pre-reactive complex for the protonolysis reaction Sn(NH2)Cl + NH3 → Sn(NH2)2 + HCl in the gas phase, total electron spin 0; PW6B95-D3(BJ)//ωB97X-D3(BJ) (remark: not checked against measurements); H(298 K) − ΣH(free reactants, 298 K): -57.3 kJ mol⁻¹
reactant complex of the gas-phase ligand exchange Pt(CH3)2(cod) + AlI3 → Pt(CH3)(cod)I + Al(CH3)I2, singlet; cod: 1,5-cyclooctadiene; ωB97M-V//ωB97X-D3(BJ) (remark: not checked against measurements); H(298 K) − ΣH(free reactants, 298 K): -94.4 kJ mol⁻¹